compound & symmetry & case & functional & remark & result \\
\hline
amorphous In-Ga oxide (In:Ga = 1:1) & - & O atom (neighbours Ga at 1.95 Å (which has 5 O), In at 2.08 Å (5 O), In at 2.27 Å (6 O), In at 2.39 Å (6 O)), defect-free, quenched sample 2 & LAK ΔSCF on r²SCAN geometries & not checked against measurements; a learned potential made the glass & EB(O 1s) − ⟨EB(O 1s, defect-free film)⟩ 0.48 eV \\
α-Al2O3 & R-3c & interstitial Cu, charge +1, atom: O with 4 Al at 1.88 to 2.05 Å and 1 Cu at 2.06 Å, 2.1 Å from the defect & r²SCAN ΔSCF & such values missed their lab check & O 1s XPS chemical shift relative to the defect-free host 0.41 eV; O 1s initial-state CLS vs. defect-free bulk 0.80 eV; screening contribution to the O 1s binding-energy shift with respect to the pristine crystal -0.39 eV \\
amorphous InGaZnO4 & - & O atom (of a hydroxyl; neighbours Ga at 1.84 Å (which has 4 O), In at 2.13 Å (5 O); H at 1.055 Å; 1.05 Å from the defect) at an O vacancy holding two H (charge +2; as one H on metal and a hydroxyl; the missing O was bonded to 3 In; nearest metals In at 2.0 Å, In at 2.1 Å, In at 2.3 Å, Zn at 3.1 Å and In at 3.2 Å) & LAK ΔSCF on r²SCAN geometries & a learned potential made the glass; without the cell's charged background, about 0.2 eV higher per unit of positive charge & EB(O 1s) − ⟨EB(O 1s, defect-free film)⟩ 1.25 eV \\
amorphous 10:1:1 indium-gallium-zinc oxide & - & O atom (neighbours In at 2.05 Å (which has 5 O), In at 2.17 Å (5 O), In at 2.18 Å (6 O), In at 2.26 Å (6 O); 3.9 Å from the defect) at interstitial H (charge -1; as H on metal; nearest metals In at 1.8 Å, In at 1.9 Å, Ga at 3.1 Å, Ga at 3.3 Å and In at 3.3 Å) & HSE06 ΔSCF on r²SCAN geometries & not checked against measurements; a learned potential made the glass; usually not the lowest form at this charge; includes a lasting rearrangement of the glass; without the cell's charged background, about 0.2 eV higher per unit of positive charge & EB(O 1s) − ⟨EB(O 1s, defect-free film)⟩ 0.18 eV \\